DFT results

r²SCAN+rVV10 gives amorphous B53C26H16Si5 at 2.004 g/cm³ (remark: a learned potential made the glass; this method failed its lab check; its conductivities tend to be low) a k$_{AF}$ (T = 600 K) of 1.45 W/m·K. r²SCAN+rVV10 predicts that amorphous C$_{0.56}$Si$_{0.26}$H$_{0.18}$ (density 2.434 g/cm³) (remark: a learned potential made the glass; this method failed its lab check; its conductivities tend to be low) has a k$_{AF}$ (T = 600 K) of 1.21 W/m·K. r²SCAN+rVV10 gives amorphous Si64H25C11 at 2.160 g/cm³ (remark: a learned potential made the glass; the alloy has partly unmixed; this method failed its lab check; its conductivities tend to be low) a k$_{AF}$ (T = 100 K) of 0.370 W/m·K, a k$_{AF}$ (T = 150 K) of 0.486 W/m·K, a k$_{AF}$ (T = 200 K) of 0.553 W/m·K, a k$_{AF}$ (T = 250 K) of 0.594 W/m·K, a k$_{AF}$ (T = 400 K) of 0.649 W/m·K and a k$_{AF}$ (T = 500 K) of 0.664 W/m·K. r²SCAN+rVV10 predicts that amorphous Ta$_{0.64}$Al$_{0.19}$Hf$_{0.17}$O$_{2.225}$ (remark: a learned potential made the glass; this method failed its lab check; its conductivities tend to be low) has a k$_{AF}$ (T = 600 K) of 0.854 W/m·K. r²SCAN+rVV10 gives amorphous Ge$_{23}$Sb$_{18}$Se$_{59}$ (remark: a learned potential made the glass; this method failed its lab check; its conductivities tend to be low) a k$_{AF}$ (T = 600 K) of 0.161 W/m·K. r²SCAN+rVV10 gives amorphous Ta$_{0.61}$Sr$_{0.39}$O$_{1.915}$ (remark: a learned potential made the glass; this method failed its lab check; its conductivities tend to be low) a k$_{AF}$ (T = 100 K) of 0.339 W/m·K, a k$_{AF}$ (T = 150 K) of 0.432 W/m·K, a k$_{AF}$ (T = 200 K) of 0.498 W/m·K, a k$_{AF}$ (T = 250 K) of 0.545 W/m·K, a k$_{AF}$ (T = 400 K) of 0.625 W/m·K and a k$_{AF}$ (T = 500 K) of 0.650 W/m·K. r²SCAN+rVV10 predicts that amorphous Si$_{0.17}$C$_{0.83}$ (density 2.318 g/cm³) (remark: a learned potential made the glass; this method failed its lab check; its conductivities tend to be low) has a k$_{AF}$ (T = 100 K) of 0.420 W/m·K, a k$_{AF}$ (T = 150 K) of 0.700 W/m·K, a k$_{AF}$ (T = 200 K) of 0.934 W/m·K, a k$_{AF}$ (T = 250 K) of 1.12 W/m·K, a k$_{AF}$ (T = 400 K) of 1.48 W/m·K and a k$_{AF}$ (T = 500 K) of 1.61 W/m·K. r²SCAN+rVV10 predicts that amorphous Ge$_{32}$Sb$_{29}$Se$_{10}$Te$_{29}$ (remark: a learned potential made the glass; this method failed its lab check; its conductivities tend to be low) has a k$_{AF}$ (T = 100 K) of 0.151 W/m·K, a k$_{AF}$ (T = 150 K) of 0.158 W/m·K, a k$_{AF}$ (T = 200 K) of 0.161 W/m·K, a k$_{AF}$ (T = 250 K) of 0.162 W/m·K, a k$_{AF}$ (T = 400 K) of 0.164 W/m·K and a k$_{AF}$ (T = 500 K) of 0.164 W/m·K.